Simulation summary

Q: What does Stillinger-Weber (force field) give for ordered ZnSe0.25Te0.75 [P-4m2]?
A: The volume is 27 Å³/atom.

Q: What does DFT-HSE06 give for NiAu3 [P4/mmm] (biaxially strained by -1.5% in the (001) plane)?
A: The volume is 16 Å³/atom.

Q: What does DD-r2SCANH give for Ga4Se3S [Cm]?
A: The calculated band gap is 2.3 eV.

Q: What does HISS give for AgInSn [Pmc21]?
A: The density of states within about 0.4 eV of the Fermi level is 0.320 states/eV per atom.